Calculated properties

Formula	Symmetry	Case	experiment	Theory	Remark	Result
Tl2O	R-3m	isolated sheet, 4L	-	rev-vdW-DF2	-	computed band gap 0.69 eV
Mg2Pb	P-3m1	(10-10) surface, 5.9 Å film	-	r²SCAN	-	density of states within about 0.2 eV of the Fermi energy 0.349 states/eV per atom
Al8As7Sb	Pm	neutral Sb-on-As antisite defect (Sb_As) (site 6 of 7), 32-atom cell, chemical potentials of the pure elements	-	SevenNet-0 (machine-learned potential)	-	E_f 0.75 eV
YCu (110)	Pm-3m	film 7.3 angstroms in thickness	-	LDA	-	density of states within about 0.2 eV of the Fermi energy 0.871 states/eV per atom
BeCd2	C2/c	-	-	PBEsol	-	density of states within about 0.4 eV of the Fermi energy 0.266 states/eV per atom; unscreened plasma energy averaged over polarisation directions 7.248 eV; bulk resistivity × MFP, directional mean 11.24 10⁻¹⁶ Ω m²
CsNa2	P63/mmc	-	-	MACE-MPA-0 (machine-learned potential)	-	formation energy 0.00 eV/atom
TiIn	Imma	-	-	WC	doubtful: it includes the strain energy of another functional's geometry	mixing energy relative to Ti and In in the P63/mmc structure -147.6 meV per atom
Be4Zn6Se3STe6	Pm	-	-	PET-MAD-S 1.6 (machine-learned potential)	doubtful: the cell and its end members may not have kept one structure	energy of mixing ΔE_mix (reference states: Be2Zn3Se2Te3 and Be2Zn3S2Te3, both in space group Cm) 5.315 meV per atom
orthorhombic CaCl2 (010)	Pnnm	film 16.2 angstroms in thickness	bulk CaCl2 (Pnnm): band gap = 10.5 eV (single crystal, XPS and quantum yield)	r2SCAN+D3(BJ)	-	computed lowest direct bandgap 5.968 eV
Au9HgSn2 (100)	C2	film 8.8 angstroms in thickness	-	PBE	-	WF 4.48 eV
HfSn3O8 (010)	Cmmm	film 3.4 angstroms in thickness	-	SevenNet-0 (machine-learned potential)	-	γ_surf 1.50 J m-2
Ga2S2Se (100)	Imm2	film 3.7 angstroms in thickness	-	HSE06@PBE	-	computed lowest direct bandgap 3.718 eV
RhAl3 (11-20)	P-6m2	film 8.7 angstroms in thickness	-	PBEsol	-	γ_surf 1.58 J m-2
TiSeTe	P3m1	sheet, 1 layer	-	PBE+D3(BJ)	-	density of states within about 0.2 eV of the Fermi energy 0.447 states/eV per atom
BaSrSi4 (100)	I-4m2	film 4.5 angstroms in thickness	-	PBEsol	-	mean NN distance 2.605 Å; z_max − z_min of the slab's atomic positions 3.497 Å; shortest interatomic distance d_min 2.333 Å
CaZrS3	Pnma	(010) surface, 7.4 Å film	-	HSE06@PBE	-	computed lowest direct bandgap 2.372 eV